First-principles data

We ran r2SCAN+rVV10//rev-vdW-DF2 on the reaction CH3CH2CH2CH* → CH3CH2CH2C* + H* on Ni/Si-terminated NiSi(010) (axes b < a < c) (remark: not checked against measurements) and found that its energy change of the surface reaction, each species adsorbed on its own is 0.13 eV. We ran scalar-relativistic r2SCAN on an isolated pair of neutral P and Cr atoms (lowest electronic state found, spin-unrestricted) and found that its ⟨S²⟩ at 0.5 Å is 0.76, its ⟨S²⟩ at 0.6 Å is 1.02, its ⟨S²⟩ at 0.7 Å is 1.46, its ⟨S²⟩ at 0.8 Å is 3.76, its ⟨S²⟩ at 0.9 Å is 3.76 and its ⟨S²⟩ at 1 Å is 0.78. When the Zn + Nb system (two neutral atoms in free space) (lowest state found, referenced to the free atoms) is calculated with scalar-relativistic LDA (remark: not checked against measurements), the potential energy of interaction with the atoms 1.3 Å apart is 34.14 eV, the potential energy of interaction with the atoms 1.4 Å apart is 22.30 eV, the potential energy of interaction with the atoms 1.5 Å apart is 14.59 eV, the potential energy of interaction with the atoms 1.6 Å apart is 9.369 eV, the potential energy of interaction with the atoms 1.8 Å apart is 3.465 eV and the potential energy of interaction with the atoms 2 Å apart is 0.747 eV. When a Mg–vacancy defect pair (MgHf–VO) in monoclinic HfZrO4 (space group Pc) (polar orthorhombic phase, Hf and Zr in alternate (001) planes, charge 0, on the O site with 2 Hf at 2.04 to 2.13 Å and 1 Zr at 2.17 Å, atom: O with 2 Zr at 2.09 to 2.22 Å, 1 Mg at 2.12 Å and 1 Hf at 2.15 Å, 2.1 Å from the defect) is calculated with r2SCAN, the O Bader charge q (ground state) is -1.38 e and the change in O Bader charge relative to the perfect crystal is -0.04 e. We ran r2SCAN on TaN (space group P-6m2) (WC-type structure, in hydrostatic tension) and found that its ΔV/V_0 at an average linear strain of 0.8% is 2.4 %, its ΔV/V_0 at an average linear strain of 2% is 6.1 %, its ΔV/V_0 at an average linear strain of 4% is 12.5 %, its ΔV/V_0 at an average linear strain of 6% is 19.1 %, its ΔV/V_0 at an average linear strain of 8% is 26.0 % and its ΔV/V_0 at an average linear strain of 10% is 33.1 %. When Ti on Si's site in Si2N2O (space group Cmc21) (charge -1, spin 1/2, about C1 symmetry, nucleus: Si with 1 O at 1.63 Å and 3 N at 1.67 to 1.74 Å, 3.23 Å from the atom with the most spin) is calculated with HSE06 (remark: the isotropic part lacks core polarization), the ²⁹Si isotropic hyperfine coupling constant is -31.2 MHz and the axial spin-dipolar term b of the ²⁹Si A-tensor (A∥ = a_iso + 2b) is -1.45 MHz. We ran r2SCAN on substitutional P at the Ni site of the Σ5 (210)[001] symmetric tilt grain boundary in CsCl-type NiAl (Ni-site substitution, d = 0.3 Å from the GB plane, GB area per solute 0.73 nm²) (remark: not checked against measurements) and found that its solute segregation energy, referenced to a substitutional site in bulk NiAl (negative values favour segregation) is -1.49 eV. When AlF2I(a) → AlF2(a) + I(a) on the Al-terminated (110) face of Al3Ta is calculated with r2SCAN+rVV10//rev-vdW-DF2 (remark: this method puts whole depositions too far uphill), the energy change of the surface reaction, each species adsorbed on its own is 0.63 eV. When B on Si's site next to Si on N's site in beta-Si3N4 (space group P63/m) (charge +2, on the N site with 3 Si at 1.73 Å, atom: B with 3 N at 1.44 to 1.58 Å, part of the defect) is calculated with HSE06 ΔSCF on r2SCAN geometries (remark: such values missed their lab check, which had only other elements), the B 1s BE shift referenced to the boron-on-silicon defect with charge -1 is 2.02 eV. When N-precovered Rh(111) (4.0 N per nm²) with adsorbed CF3 (surface cell area 1.01 nm²) is calculated with RPBE//rev-vdW-DF2 (remark: the same calculation in rev-vdW-DF2 missed its lab check on clean surfaces), the formation energy relative to HF(g), CH4(g) and H2(g) is 3.22 eV and the change in adsorption energy relative to the clean surface (positive = weaker binding) is 0.24 eV. We ran r2SCAN on tetragonal Hf4CuP (space group P4/mcc) (r2SCAN-optimized geometry) and found that its ρ₀λ product along a (constant mean free path approximation) is 18.8 ×10⁻¹⁶ Ω m², its (ρ₀λ)_c, constant mean free path is 12.5 ×10⁻¹⁶ Ω m² and its constant-mean-free-path ρλ (harmonic mean over the three principal axes) is 16.1 ×10⁻¹⁶ Ω m². When a Cl atom (bonded to In) of intact adsorbed InCl3 on CoSi2(111) (bare, Si-Co-Si termination) (surface coverage 0.91 nm⁻²) is calculated with r2SCAN+rVV10 (remark: at best metastable, as a reacted form is lower), the Cl-In bond distance is 2.31 Å and the perpendicular height above the outermost heavy atom of the adsorbate-free substrate is 4.1 Å. When Ge on Si's site next to interstitial Cr in diamond cubic Si (space group Fd-3m) (charge +1, spin 5/2, about C2v symmetry, nucleus: Si with 4 Si at 2.33 to 2.35 Å, 4.82 Å from the atom with the most spin, mean of 2 alike) is calculated with HSE06, the site spin magnetisation (Voronoi-cell integration) is 0.010 electrons, the site-projected net spin of s character (PAW sphere) is 0.002 electrons and the d contribution to the site's PAW-sphere spin magnetisation is 0.002 electrons. When the aqueous conversion of [Pb(HO2)(OH)(H2O)2] (distorted seesaw, singlet, ligand bound by 1 O, protonated at O) to [Pb(HO2)(OH)(H2O)] (trigonal pyramidal, singlet, ligand bound by 1 O, protonated at O) (balanced by liquid water; ligand, in any protonation state: peroxide) is calculated with r2SCAN-D4/SMD//B3LYP-D4 with no outer waters (remark: not checked against measurements), the standard free energy change ΔG° at 25 °C is -5.8 kJ/mol. When the nitrogen-on-oxygen substitutional defect in InGaZnO4 (amorphous, low density, 5.24 g/cm³) (in place of an O atom that had two Ga neighbors at 1.82 and 1.89 Å and one Zn neighbor at 2.03 Å) is calculated with HSE06 (relaxed in HSE06) (remark: a learned potential made the glass; not checked against measurements, and a related check on crystals missed; one site in one model), the (+/0) charge transition level below the CBM is 1.53 eV, the (0/-) charge transition level below the CBM is 0.88 eV, the (+/-) charge transition level above the VBM is 1.19 eV, the (+/0) charge transition level above the VBM is 0.86 eV and the (0/-) charge transition level above the VBM is 1.51 eV. When tetrakis(dimethylamido)hafnium adsorbed on a full inhibitor layer of (dimethylamino)trimethylsilane (bound by SiMe3(NMe2) + H* → SiC3H9* + C2H7N; 3.9 per nm²), less one molecule per cell, on amorphous Ta2O5 surface with an OH density of 4.7 nm⁻² (1.27 nm² supercell) is calculated with r2SCAN+rVV10 (remark: one patch of a glass that a learned potential made; the slab has a lower form), the closest H···H contact between the adsorbed molecule and the inhibitor layer is 2.18 Å, the z(Hf, precursor) − z(top heavy atom, undisturbed layer) is 2.7 Å and the adsorbate net charge from Bader analysis is 0.01 e. When the Mn + Hg system (two neutral atoms in free space) (energetically most favorable electronic state identified) is calculated with scalar-relativistic r2SCAN, the ΔE from the lowest to the next-lowest electronic configuration found at R = 1.1 Å is 0.61 eV, the ΔE from the lowest to the next-lowest electronic configuration found at R = 1.2 Å is 0.11 eV, the ΔE from the lowest to the next-lowest electronic configuration found at R = 1.3 Å is 0.02 eV, the ΔE from the lowest to the next-lowest electronic configuration found at R = 1.4 Å is 0.03 eV, the ΔE from the lowest to the next-lowest electronic configuration found at R = 1.5 Å is 0.03 eV and the ΔE from the lowest to the next-lowest electronic configuration found at R = 1.6 Å is 0.16 eV. When CaZrO3 with the perovskite structure ((001) epilayer with -1% biaxial strain, sp. gr. P21/m) is calculated with r2SCAN+rVV10 (remark: not checked against measurements), the strain energy relative to the unstrained cell is 13.1 meV per formula unit and the mean biaxial stress (negative if compressive) is -3.3 GPa. We ran transition-state theory on r2SCAN+rVV10 (no better than guessing on published processes) on the initial uptake of MoOCl4 with no inhibitor on bare Mo(110) versus α-cristobalite SiO2(101) with 4.9 single silanols per nm² (precursor at 10 Pa) (remark: this method missed its lab check on sticking probabilities; first steps on ideal surfaces, not a film's selectivity; the limits are for a further step that takes 1 s or no time; this approach missed its lab check on selectivity; uptake on Mo(110) may be too high; uptake on hydroxylated cristobalite may be too low) and found that its lower limit of log10 of the uptake rate on Mo(110) over that on hydroxylated cristobalite (250 °C) is 1.5 and its upper limit of log10 of the uptake rate on Mo(110) over that on hydroxylated cristobalite (250 °C) is 2.7. When a Zn atom (bonded to 4 O at 1.93 to 2.04 Å) in non-crystalline Ga-Zn oxide of metal composition Ga:Zn = 1:5 (quenched structure 1, no defects) is calculated with LAK on r2SCAN geometries (remark: such values missed their lab check; a learned potential made the glass), the C_Q(⁶⁷Zn) is 21.1 MHz. When a surface O atom (bonded to Si, and to Zr of the adsorbate; 0.4 Å below the adsorbate-free surface's top heavy atom) beside the adsorbed product of the step O-H* + Zr(NEtMe)4 → O-Zr(NEtMe)3* + HNEtMe on α-cristobalite SiO2(101) surface with 4.9 single silanol groups per nm² (surface coverage 0.61 nm⁻²) is calculated with r2SCAN+rVV10 (remark: the product may have lower forms), the O-Si bond distance is 1.59 Å and the surface–adsorbate O–Zr bond length is 2.01 Å. When an O atom (neighbours Zn at 1.89 Å (which has 4 O), Zn at 1.96 Å (4 O), In at 2.09 Å (5 O), Zn at 2.19 Å (5 O); 2.5 Å from the defect) at an O vacancy (charge +2; the missing O was bonded to 3 In and 1 Zn; nearest metals In at 2.1 Å, In at 2.4 Å, Zn at 2.5 Å, In at 2.8 Å and Zn at 3.1 Å) in a-InGaZnO (In:Ga:Zn = 2:1:1) (convolved with a 1 eV broadening function, energies calibrated on the observed peak of ZnO) is calculated with r2SCAN with half a core hole (remark: such values missed their lab check; a learned potential made the glass; includes a lasting rearrangement of the glass), the photon energy at which the O K-edge absorption cross section first reaches 0.25 Mb is 531.78 eV, the O K-edge absorption centroid position in the 528–548 eV window is 538.93 eV, the 1st peak energy in O K-XANES (of 5 peaks) is 535.4 eV, the energy of the 2nd of 5 peaks in the O K-edge XANES is 537.5 eV, the energy of the 3rd of 5 peaks in the O K-edge XAS spectrum is 540.3 eV and the energy position of peak 4 of 5 in the O K-edge X-ray absorption near-edge structure is 544.3 eV. When a Ga atom (bonded to 5 O; to 4 O without the defect; 2.97 Å from the defect) at an O vacancy holding two H (charge 0; as two H on metals; the missing O was bonded to 2 Ga and 1 Zn; nearest metals Zn at 1.9 Å, Ga at 1.9 Å, Ga at 2.1 Å, Ga at 3.0 Å and Ga at 3.1 Å) in amorphous In-Ga-Zn oxide (In:Ga:Zn = 1:1:4) is calculated with HSE06 on r2SCAN geometries (remark: such values missed their lab check; a learned potential made the glass; includes a lasting rearrangement of the glass; the sign means little, as η is near 1), the gallium-71 quadrupolar coupling C_Q is -10.3 MHz. When 3-hexyne adsorbed on bare W(110) (1.13 nm² cell) is calculated with transition-state theory on optB88-vdW//r2SCAN+rVV10 (remark: not checked against measurements), the Arrhenius activation energy for molecular desorption (250 °C) is 4.28 eV, the log10 of the first-order rate constant for molecular desorption in s⁻¹ at 150 °C is -31.9, the log10 of the first-order rate constant for molecular desorption in s⁻¹ at 250 °C is -22.2, the log10 of the first-order rate constant for molecular desorption in s⁻¹ at 350 °C is -15.6 and the log10 of the first-order rate constant for molecular desorption in s⁻¹ at 450 °C is -10.8.